Computed values

DFT-r2SCAN predicts that Al2TeS4 (I4/m, No. 87) (300 K) has a frequency ω at which the normalized cumulative κL reaches 50% of 51 cm⁻¹ and a frequency ω at which the normalized cumulative κL reaches 90% of 182 cm⁻¹.

DFT-r2SCAN gives CaYO(BO3) (Pnma, No. 62) (300 K) a frequency ω at which the normalized cumulative κL reaches 50% of 77 cm⁻¹ and a frequency ω at which the normalized cumulative κL reaches 90% of 224 cm⁻¹.

DFT-r2SCAN gives Ti6O (P-31c, No. 163) (300 K) a frequency ω at which the normalized cumulative κL reaches 50% of 108 cm⁻¹ and a frequency ω at which the normalized cumulative κL reaches 90% of 206 cm⁻¹.

DFT-r2SCAN predicts that MnSc2Se2S2 (Cm, No. 8) (300 K) has a frequency ω at which the normalized cumulative κL reaches 50% of 56 cm⁻¹ and a frequency ω at which the normalized cumulative κL reaches 90% of 166 cm⁻¹.

r²SCAN+U+rVV10 gives O3-nickel dioxide (600 K) a frequency ω at which the normalized cumulative κL reaches 50% of 183 cm⁻¹ and a frequency ω at which the normalized cumulative κL reaches 90% of 345 cm⁻¹.

DFT-r2SCAN gives PtSi3P2 (P1, No. 1) (600 K) a frequency ω at which the normalized cumulative κL reaches 50% of 58 cm⁻¹ and a frequency ω at which the normalized cumulative κL reaches 90% of 104 cm⁻¹.

r²SCAN+rVV10 predicts that europium(III) chloride (P21/m, No. 11) (300 K) has a frequency ω at which the normalized cumulative κL reaches 50% of 40 cm⁻¹ and a frequency ω at which the normalized cumulative κL reaches 90% of 154 cm⁻¹.

DFT-r2SCAN gives LuCuO2 (R-3m) (at 300 K) a frequency ω at which the normalized cumulative κL reaches 50% of 46 cm⁻¹ and a frequency ω at which the normalized cumulative κL reaches 90% of 123 cm⁻¹.